DFT results

- La3FeRu2Co6 (C2/m): PBEsol (remark: doubtful: it relaxed to a cell whose proportions differ from the given one's by over 8%) near-Fermi-level density of states (DOS, window half-width ≈ 0.4 eV) 1.060 states/eV per atom, spin polarisation near the Fermi level -33.34 %, GH 43.68 GPa, Young's modulus (Voigt–Reuss–Hill average) 116.3 GPa, highest Γ-point phonon frequency of the simulation cell 295.5 1/cm, largest single-site spin moment (m_max) 1.914 Bohr magnetons
- HfZr3Mo4N4 (I4mm): r²SCAN near-Fermi-level density of states (DOS, window half-width ≈ 0.4 eV) 0.396 states/eV per atom